First-principles data

H2O adsorbed on α-cristobalite SiO2(101) with 4.9 F per nm², coverage 0.61 per nm², intact by ωB97M-V//r²SCAN+rVV10 (remark: not checked against measurements) => adsorption energy (negative if bound) -0.33 eV
Co(CO)3(NO) adsorbed on Si(100)-(2×1), with one Cl on each dimer atom, coverage 0.85 per nm², intact by HSE06-D3//r²SCAN+rVV10 (remark: not checked against measurements) => adsorption energy (negative if bound) -0.33 eV
H2S adsorbed on fluorinated monoclinic HfO2(001), with 7.6 bridging F per nm², coverage 0.95 per nm², intact by rev-vdW-DF2//r²SCAN+rVV10 (remark: not checked against measurements; one of several forms of this termination; the surface is metastable, as it has a lower form) => adsorption energy (negative if bound) -0.82 eV
hydroxylated α-Al₂O₃(0001) (15.3 bridging OH per nm²) with adsorbed VOCl₃, molecular adsorption, coverage 0.73 nm⁻² by rev-vdW-DF2//r²SCAN+rVV10 (remark: not checked against measurements) => adsorption energy (negative if bound) -0.44 eV
AlN(0001) with three F for every four top Al atoms and adsorbed SiCl₄, molecular adsorption, coverage 1.00 nm⁻² by rev-vdW-DF2//r²SCAN+rVV10 (remark: not checked against measurements; the slab has an unscreened polarization field; at best metastable, as a reacted form is lower in r2SCAN+rVV10; a bond of the surface opens) => adsorption energy (negative if bound) -1.03 eV
tricarbonyl(1,3-cyclohexadiene)ruthenium adsorbed on TiN(111), with a full layer of O in the places of the next N, and H on one O in three, coverage 1.08 per nm², intact by rev-vdW-DF2 (remark: not checked against measurements; an idealized termination) => adsorption energy (negative if bound) -0.74 eV
atomic F adsorbed on 4H-SiC(0001), with one H on each top Si atom, coverage of 1.02 nm⁻² by RPBE-D3//r²SCAN+rVV10 (remark: not checked against measurements; at best metastable, as a reacted form is lower in r2SCAN+rVV10; a bond of the surface opens) => adsorption energy (negative if bound) -1.91 eV, ΔE_ads relative to ½ F₂(g) -0.93 eV
SiF₂(CH₃)₂ adsorbed on the Mo(110) surface by rev-vdW-DF2 (remark: this method missed its lab check) => adsorption energy E_ads (negative = bound) -0.45 eV, reaction energy of formation from gaseous CH₄, SiH₄, HF and H₂ -2.78 eV
AlMe2Cl adsorbed on bare rutile GeO2(110), coverage 0.93 per nm², intact by HSE06-D3//r²SCAN+rVV10 (remark: not checked against measurements; depends on the slab's thickness; counts from the monomer, though the vapour can be largely dimers; at best metastable, as a reacted form is lower in r2SCAN+rVV10) => adsorption energy (negative if bound) -2.45 eV
(1,3-cyclohexadiene)(methylcyclopentadienyl)iridium adsorbed on Ir(111), with a quarter layer of O in fcc hollows (2×2), molecular adsorption, coverage 0.98 nm⁻² by r²SCAN+rVV10 (remark: not checked against measurements) => adsorption energy (negative if bound) -1.56 eV
TMA on the clean RuAl(110) surface, molecular adsorption, coverage 1.00 nm⁻² by r²SCAN+rVV10 (remark: this method missed its lab check; counts from the monomer, though the vapour can be largely dimers) => adsorption energy (negative if bound) -2.15 eV
O₃/anatase-TiO₂(101), clean surface, molecular adsorption, coverage 0.86 nm⁻² by r²SCAN+rVV10 => adsorption energy (negative if bound) -0.60 eV
β-phase Si₃N₄(0001) with 6.0 OH and 6.0 NH per square nanometre and HCl adsorbed on it, molecular adsorption, coverage 0.67 nm⁻² by RPA@PBEsol//r²SCAN+rVV10 (remark: not checked against measurements; the surface is metastable, as it has a lower form) => adsorption energy (negative if bound) -0.19 eV